Simulation summary

r2SCAN run on hexagonal Ga1 Hf1 Mn6 Sn5 (P-6m2, #187) finished: ρ = 8.32 g/cc, formation energy with respect to competing phases = 24 meV atom⁻¹, cohesive energy per atom = 3.57 eV/atom, DOS at the Fermi level = 0.59 per eV per atom
r2SCAN run on hexagonal Ge1 Mo1 Sc1 (P-62m, #189) finished: enthalpy of formation = -0.44 eV/atom
r2SCAN+rVV10 run on rhombohedral Li1 O3 W1 (R3c, #161) finished: enthalpy of formation = -2.31 eV/atom
r2SCAN run on cubic Ag4 O4 S1 Te1 (P2₁3, #198) finished: B_0 = 44 GPa
HSE06 run on cubic La1 Mn3 O12 Rh4 (Im-3, #204) finished: volume = 10.5 Å3/atom
PBE0 run on tetragonal Cl4 Cs2 Mg1 (I4/mmm, #139) finished: enthalpy of formation = -2.12 eV/atom
r2SCAN run on tetragonal Al3 As2 Cu1 Se2 (P-4m2, #115) finished: enthalpy of formation = -0.68 eV/atom
r2SCAN run on trigonal Ag1 Ga2 Sc3 (12-34) (P-3m1, #164) finished: work function Φ = 3.59 eV
r2SCAN+rVV10 run on orthorhombic Sb2 Sc3 Te1 (Immm, #71) finished: surface energy γ of the lowest-energy face in its most stable termination = 0.68 J/m², work function of the most stable termination of the lowest-energy surface = 3.63 eV
r2SCAN+U run on monoclinic Mn4 O15 Sr7 (P2₁/c, #14) finished: elongation of the equilibrium crystal shape = 1.05, equilibrium crystal shape (ECS) flatness = 1.149, percentage area of the main crystallographic form in the equilibrium habit = 24 %, average surface energy of the equilibrium crystal shape = 1.18 J/m², formation energy of a 5-nanometer particle = -2.584 eV/atom
r2SCAN+rVV10 run on AuGa5Te8 (P-42m) finished: net magnetization = 0.00 μB/atom
r2SCAN run on tetragonal Hf5 Hg3 (I4/mcm, #140) finished: shear modulus = 45 GPa, E-modulus = 122 GPa
r2SCAN run on tetragonal Cu9 K1 Si4 (I4/mcm, #140) finished: B_0 = 127 GPa
HSE06 run on cubic N8 Nb1 Sc7 (Fm-3m, #225) finished: calculated bandgap energy = 0.00 eV
r2SCAN run on trigonal Zr₂CH (P3m1, #156) finished: enthalpy of formation = -0.82 eV/atom
r2SCAN+D4 run on rhombohedral Bi4 S2 Se1 (R-3m, #166) finished: shear modulus = 16 GPa, E-modulus = 42 GPa
r2SCAN+U run on honeycomb-ordered Na₃Ni₂SbO₆ finished: net magnetization = 0.00 μB/atom
r2SCAN+rVV10 run on monoclinic Fe1 Sc2 Si2 (C2/m, #12) finished: B_0 = 112 GPa
HSE06 run on α-sodium hydroxide finished: calculated bandgap energy = 4.92 eV
r2SCAN run on Ba2Pt3 (R-3m) finished: net magnetization = 0.00 μB/atom
an optimally tuned hybrid (PBE-based, with a spin-orbit correction) run on orthorhombic Y2TiO5 (Pnma) finished: offset of the lowest direct gap above the band gap, calculated with the optimally tuned hybrid = 0.13 eV
r2SCAN run on CaGaF5 (C2/c) finished: enthalpy of formation = -3.48 eV/atom
r2SCAN run on tetragonal Al8 Cu1 Y2 (P4/mmm, #123) finished: net magnetization = 0.00 μB/atom
r2SCAN run on triclinic Al2 Ca4 Mg1 O14 Si3 (P1, #1) finished: enthalpy of formation = -3.26 eV/atom
r2SCAN run on monoclinic Y₂MoO₆ (remark: without LO-TO splitting) finished: maximum zone-center phonon frequency (no LO-TO splitting) = 874 1/cm
HSE06 run on Hf4ZnN2 (Cmcm) finished: calculated bandgap energy = 0.00 eV
r2SCAN run on Heusler Co2ZrSn (Fm-3m), (110) surface finished: hydrogen adsorption energy calculated with the r²SCAN functional = -1.02 eV, sulfur adsorption energy calculated with the r²SCAN functional = -3.536 eV, r2SCAN-calculated ΔΔE_ads(H − S) = 2.52 eV
DD-RSH-CAM with spin-orbit coupling run on orthorhombic Ga1 In1 S3 (Cmc2₁, #36) finished: calculated DD-RSH-CAM minimum direct gap minus fundamental gap = 0.14 eV
r2SCAN+U+rVV10 run on monoclinic Cr1 Li3 O6 V2 (C2/m, #12) finished: enthalpy of formation = -2.46 eV/atom
r2SCAN run on hexagonal Ca1 Si1 Zn1 (P-6m2, #187) finished: shear modulus = 42 GPa, E-modulus = 102 GPa
r2SCAN run on tetragonal Sb4 Ta5 (210) (I4/m, #87) (remark: perhaps lowered by a distortion) finished: surface energy = 0.98 J/m²
HSE06 run on tetragonal Ge1 Mg2 P4 Sn1 (I-4, #82) finished: enthalpy of formation = -0.38 eV/atom